We ran HSE06 on r2SCAN+rVV10 geometries on antipolar orthorhombic (Pbca) ZrO2 with Sr on 6.25% of the cation sites and compensating vacancies on 3.12% of the O sites, with the dopants filling adjacent cation planes in turn, normal to the polar phase's b axis (stress-free, Zr30Sr2O62 cell) (remark: not checked against measurements) and found that its highest occupied level relative to that of the polar Pca2_1 phase, aligned at the anions is -0.01 eV and its CBM position referenced to the CBM of the polar Pca21 phase, using anion alignment is 0.19 eV.
We ran PBEsol on rescaled r2SCAN geometries on cleavage on the (111) plane of CoSi2 (Fm-3m) (fluorite-type structure, cut between atomic planes 1.53 Å apart, with Si outermost on both sides) (remark: not checked against measurements) and found that its ideal work of separation to form two surfaces relaxed with (1×1) periodicity is 3.42 J/m^2, its unrelaxed cleavage energy (total for both faces) is 3.52 J/m^2 and its critical stress σ_c for rigid cleavage, estimated at the r²SCAN peak-stress opening is 30.2 GPa.
When dual cation-doped m-HfO2 (P21/c) with La on 12.5% and Ge on 6.25% of cation sites and charge-compensating vacancies on 3.12% of O sites (stress-free, one quasi-random Hf26La4Ge2O62 cell) is calculated with r2SCAN+rVV10 (remark: the monoclinic phase is strongly distorted), the mean Z* of La is 4.28 e, the mean Z* of Hf is 5.09 e, the mean Z* of Ge is 4.23 e and the mean Z* of O is -2.55 e.
When the reaction Mo(C6H6)2 → C12H11Mo* + H* (by C-H scission, on the surface's metal atoms) at a full inhibitor layer of acetic acid (bound by AcOH → C2H3O2* + ½ H2; 5.6 per nm²) on bare TiN(100) (1.78 nm² cell) is calculated with optB88-vdW//r2SCAN+rVV10 (remark: not checked against measurements; from a constrained structure, not a true saddle), the E_TS − E_IS, with the adsorbed state as initial state (IS) is 4.58 eV.
We ran TASK on Hf on Ga's site with added H near the interface of amorphous Al2O3 on amorphous InGaZnO4 (3.8 Å into the amorphous InGaZnO4 from interface 1) (remark: one site in one model; shallow levels aren't counted; includes a wider rearrangement of the stack) and found that its stable charge state q at E_F = E_V (amorphous InGaZnO4) is 2 e and its stable defect charge for the Fermi level at the bottom of the conduction band of amorphous InGaZnO4 is 0.00 e.
When the gas-phase dissociative electron attachment e⁻ + Ni(CO)3(SMe2) → Ni(CO)2(SMe2)⁻ + CO is calculated with ωB97M-V//ωB97X-D3(BJ) (remark: not checked against measurements; the double hybrid and the other functionals disagree), the thermodynamic energy threshold E_thr at 0 K is 0.89 eV.
When B2 ScCd (Pm-3m, #221) is calculated with r2SCAN + Boltzmann transport with electron-phonon scattering (remark: this method missed its lab check), the resistivity due to electron-phonon scattering at 295 K is 18.4 μΩ-cm and the phonon-limited electron mean free path at 295 K, calculated as ρλ divided by the phonon-limited resistivity is 6.41 nm.
When an O atom (bonded to 1 In and 2 Ga; 3.75 Å from the defect) at an O vacancy (charge 0; the missing O was bonded to 1 In and 2 Ga; nearest metals In at 1.6 Å, Ga at 1.7 Å, Ga at 2.9 Å, In at 3.1 Å and Zn at 3.4 Å) in amorphous multicomponent oxide with In, Ga and Zn cations in a mole ratio of 1:2:1 is calculated with r²SCAN (remark: such values missed their lab check; a learned potential made the glass; includes a lasting rearrangement of the glass), the C_Q(¹⁷O) is 6.05 MHz and the EFG tensor asymmetry is 0.24.
When an In atom (neighbours O at 2.13, 2.14, 2.18, 2.23, 2.24 and 2.26 Å; nearest metal Ga at 3.04 Å; 4.94 Å from the defect) at an O vacancy (charge +1; the missing O was bonded to 2 In and 1 Ga; nearest metals Ga at 1.8 Å, In at 2.4 Å, In at 3.0 Å, Zn at 3.1 Å and In at 3.4 Å) in a-InGaZnO4 (low density, 5.53 g/cc) is calculated with LAK on r2SCAN geometries (remark: not checked against measurements; a learned potential made the glass; it may ionize in a larger cell; the isotropic part lacks core polarization; this form is never the stable one in HSE06), the ¹¹⁵In hyperfine tensor average (A_xx + A_yy + A_zz)/3 is 120 MHz, the smallest-magnitude principal value of the ¹¹⁵In hyperfine tensor is 116 MHz, the intermediate-magnitude principal value of the ¹¹⁵In hyperfine tensor is 117 MHz and the principal ¹¹⁵In hyperfine coupling constant of greatest magnitude is 127 MHz.
We ran RPBE//rev-vdW-DF2 on the reaction Rh(C2H4)2(Cp)* → Rh(cyclo[CCHCHCHCH])(C2H4)2* + H* on Rh(111) precovered with 1.9 (Cp) per nm² (1.57 nm² cell) (remark: any barrier to entering the layer is left out) and found that its transition-state energy relative to the gas-phase reactant is 1.38 eV.
When H2Se on α-cristobalite SiO2(101) with 2.4 trimethylsiloxy and 2.4 OH groups per nm² (coverage 0.61 per nm², intact) is calculated with r2SCAN+rVV10 (remark: one of several forms of this termination), the net Bader charge of the adsorbate is 0.04 e and the ΔE_vac on adsorption is 0.03 eV.
When an O atom (of a hydroxyl; neighbours In at 2.14 Å (which has 5 O), In at 2.22 Å (6 O), In at 2.33 Å (5 O); H at 1.001 Å; 1.0 Å from the defect) at interstitial H (charge +1; as a hydroxyl; nearest metals In at 2.5 Å, In at 2.6 Å, In at 2.7 Å, In at 2.9 Å and In at 3.0 Å) in amorphous InZnO_x (In/Zn = 5/1) is calculated with r²SCAN (remark: not checked against measurements; a learned potential made the glass; without the cell's charged background, about 0.2 eV higher per unit of positive charge; with the core hole its sign may differ), the initial-state contribution to the O 1s binding energy shift from the average over O atoms in the defect-free film is 1.14 eV and the initial-state contribution to the O 1s binding energy shift, referenced to the same atom with no defect present is 1.17 eV.
When gaseous SiH2(OEt)2 (name: diethoxysilane) is calculated with ωB97M-V without VV10//ωB97X-D3(BJ), the dipole moment is 1.25 D.
When the gas-phase reaction HfCl3(OtBu) → HfCl2(OtBu) + Cl is calculated with a collision-limit estimate on r2SCAN-D4//PBE0-D3(BJ) (remark: not checked against measurements), the log10 of an upper bound on the high-pressure rate constant in s⁻¹ at 200 °C is -38.8, the log10 of an upper bound on the high-pressure rate constant in s⁻¹ at 300 °C is -29.0 and the log10 of an upper bound on the high-pressure rate constant in s⁻¹ at 400 °C is -22.1.
When Si–Ge bond cleavage in Si(GeH3)F2-GeH3 (a cluster model of SiGe) by OH⁻ in aqueous solution (3 further explicit waters, etchant at 1 mol/L, associative path) is calculated with PBE0-D3(BJ)/SMD//B3LYP-D4 (remark: this method missed its lab check; the change with temperature is unreliable; rough, as its top isn't a saddle; ωB97M-V's barriers for Ge and SiGe are far above those from measured etch rates), the log10(k_Eyring/s⁻¹) per bond at 80 °C with 1 mol/L etchant is 4.9.
We ran PBEsol ΔSCF on HSE06 geometries on a Si atom (bonded to 4 O at 1.58 to 1.62 Å; 4.8 Å into the amorphous SiO2 from the interface) in a stack of SiO2 with an underlying Si3N4 layer (remark: atoms' shifts narrowly missed their lab check; one small model of the interface; the frozen core made Si's shifts 12% too large in test molecules; includes this model's interface dipole) and found that its Si 2p BE shift (reference: mean peak position inside the amorphous Si3N4 film) is 1.27 eV, its initial-state Si 2p core-level shift with respect to the average line position inside the a-Si3N4 is 0.21 eV and its final-state part of the Si 2p CLS (vs. a-Si3N4 interior mean) is 1.06 eV.
We ran rev-vdW-DF2 on the decomposition of surface-bound Al(CH3)F to surface-bound Al(CH3) and fluorine adatom on Mo(111) and found that its transition-state Al–F bond length for the bond being broken is 3.84 angstrom, its rigid-slab imaginary frequency at the first-order saddle point, given as a positive number is 88 1/cm, its net atomic Bader charges summed over the adsorbate in the transition state is -0.41 e and its ΔE_ZPE‡ for the forward reaction is -0.03 eV.
When the reaction Ge2H5* → GeH* + GeH4(g) (elimination from an adsorbed fragment; the group's GeH3 leaves with one of its own H atoms) at the two atoms of one dimer (Ge-Ge2H5 and Ge-H) on Si(001)-(2×1) with all other surface sites capped by H (2.36 nm² cell) is calculated with HSE06-D3(BJ)//r2SCAN+rVV10 (remark: not checked against measurements; the saddle covers only part of the step), the E_act, measured from the start of the reaction coordinate is 1.54 eV, the barrier for the back reaction out of an intermediate is 0.18 eV and the overall reaction barrier, maximum energy rise from any state to a subsequent state, including product desorption is 1.74 eV.
When NbCl5 + SiF2 → Nb(SiClF2)Cl4 (insertion, gas phase) is calculated with CCSD(T)//ωB97X-D3(BJ) (remark: the same calculation in ωB97M-V missed its lab check on transition metals' reaction enthalpies), the enthalpy of reaction at 298 K is -132.5 kJ/mol.
When an O atom (bonded to 2 In, 1 Ga and 1 Zn; 2.86 Å from the defect) at an O vacancy holding two H (charge 0; as two H on metals; the missing O was bonded to 2 In and 1 Ga; nearest metals In at 1.8 Å, Ga at 2.1 Å, In at 2.4 Å, Ga at 3.1 Å and Zn at 3.4 Å) in amorphous multicomponent oxide with In, Ga and Zn cations in a mole ratio of 3:1:2 is calculated with LAK on r2SCAN geometries (remark: such values missed their lab check; a learned potential made the glass; includes a lasting rearrangement of the glass), the C_Q(¹⁷O) is 3.03 MHz.
When the reaction Co(CH3CH(CH2)NC(CH3)NCH(CH3)CH3)(iPr-amd)* → Co(iPr-amd)* + CH3CH(CH2)NC(CH3)NCH(CH3)CH3* on Al/Co-terminated CoAl(110) (iPr-amd: N,N'-diisopropylacetamidinate) is calculated with RPBE//rev-vdW-DF2 (remark: the program warned about an electronic state), the energy barrier for the surface reaction from the adsorbed initial state is 1.17 eV.
We ran r2SCAN+rVV10 on the reaction B-N + NH3 → B-NH2 + H-N of one molecule with one B-N bond in sp²-bonded amorphous phase of BN (at one 1.46 Å bond picked as typical, with the attacked B bonded to 3 N, and the leaving N to 3 B at angles of 106° and 128° to the bond) (remark: not checked against measurements; the glass is a bond-switching model; other bonds change too; the molecule is no longer intact at the start) and found that its pre-reactive complex energy relative to the separated reactants (free molecule and empty glass) is 0.20 eV.
When Hf0.5Zr0.5O2:Mg (Pca2₁, 6.25% cation-site substitution, 3.12% of O sites vacant for charge balance) (stress-free, one quasi-random Hf15Zr15Mg2O62 cell) is calculated with r2SCAN+rVV10, the crystal density is 7.895 g/cm^3 and the effective polar-mode frequency is 300 1/cm.
When interstitial Cl in AuAl2 (Fm-3m) (another low site, Cl next to 2 Al and 2 Au, host Al displaced off the lattice sites, 1.67 Å from the nearest ideal Al site) is calculated with r²SCAN, the Cl LVM energy (lowest of 3 modes, fixed host) is 17 meV, the intermediate ħω of the three localized Cl modes in a rigid host lattice is 33 meV and the vibrational quantum hν of Cl in a rigid host (stiffest of three modes) is 37 meV.